Simulation summary

According to G0W0@r2SCAN (with r2SCAN's spin-orbit coupling added), BaNb4O11 in P6322 has a calculated least direct gap by G0W0 with spin-orbit coupling of 4.32 eV and a calculated excess of the least direct gap over the band gap by G0W0 with spin-orbit coupling of 0.19 eV. According to G0W0@r2SCAN (with r2SCAN's spin-orbit coupling added), BeZnGa4SnGeP8 in P-421m has a calculated least direct gap by G0W0 with spin-orbit coupling of 1.84 eV and a calculated excess of the least direct gap over the band gap by G0W0 with spin-orbit coupling of 0.00 eV.